Crystal, Space group, System, Method, Remark, Result
"P63/mmc Mg(0001) on Fd-3m LaRu2(110), fit 3", -, -, r2SCAN+rVV10, -, work of separation 2.44 J/m²; shortest distance across 2.59 Å; contact potential 0.161 eV
"FePd(100) [P4/mmm] contact on Mg2Ge(110) [Fm-3m], coincidence cell 2", -, -, r2SCAN+rVV10 with HSE06 band edges, this method failed a lab check: a barrier's change between two metals on one substrate, electron barrier 0.179 eV; hole barrier 0.242 eV
NiAl(110) [Pm-3m]/LaYO3(001) [Pnma] interface, -, -, r2SCAN+rVV10, this method failed a lab check: work of separation, work of separation 1.50 J/m²
Pm-3m TiRu(110) on I-42d CuInTe2(110), -, -, r2SCAN+rVV10, -, shortest distance across 2.52 Å; interface dipole 0.314 eV
Nb2C(100) [Pnma]/LaNi2(111) [Fd-3m] interface, -, -, r2SCAN+rVV10, -, work of separation 3.14 J/m²; shortest distance across 2.02 Å; contact potential 0.499 eV
Ca on CdS(0001), -, -, DFT (r2SCAN), -, interface energy -5.09 J/m²
TiN on InAs(110), -, -, DFT (r2SCAN), -, interface energy 1.85 J/m²
β-AlGa0.75In0.25O3/β-Ga1.5Al0.5O3 interface on a (−201) β-Al0.75Ga1.25O3 substrate, -, -, a dielectric-dependent hybrid + spin-orbit coupling, -, electron barrier from the first layer into the second -0.259 eV; calculated first layer's gap 5.83 eV; calculated second layer's gap 5.61 eV
Ru(10-11) [P63/mmc]/C(100) [Fd-3m] interface, -, -, r2SCAN+rVV10, -, shortest distance across 1.95 Å; interface dipole -0.510 eV
"Nb(100) [Im-3m]/TaN(100) [Fm-3m] interface, coincidence cell 2", -, -, r2SCAN+rVV10, -, work of separation 3.81 J/m²; shortest distance across 2.28 Å; contact potential 0.629 eV
EuOsSi2, P21/m, (001) surface, DFT (r2SCAN), -, surface energy 1.3 J/m2
ScAs(100) [Fm-3m]/TiP2S6(100) [Fdd2] interface, -, -, r2SCAN+rVV10, this method failed a lab check: work of separation, work of separation 0.271 J/m²
R-3m Ba3Nb2O8(0001) on F-43m SiC(111)B, -, -, r2SCAN+rVV10, -, work of separation 1.87 J/m²; shortest distance across 1.66 Å
film of AlP(110) [F-43m] on Ba3Nb2O8(0001) [R-3m], -, -, r2SCAN+rVV10 with HSE06 band edges, -, valence offset (film less substrate) -0.0672 eV; conduction offset (film less substrate) -3.99 eV
F-43m AlP(110) on P2/c Lu2WO6(001), -, -, r2SCAN+rVV10 with HSE06 band edges, -, valence offset (film less substrate) 2.97 eV; conduction offset (film less substrate) 0.494 eV
Au(111) [Fm-3m]/Bi2Te2S(0001) [R-3m] interface, -, -, r2SCAN+rVV10, -, shortest distance across 2.83 Å; interface dipole 0.877 eV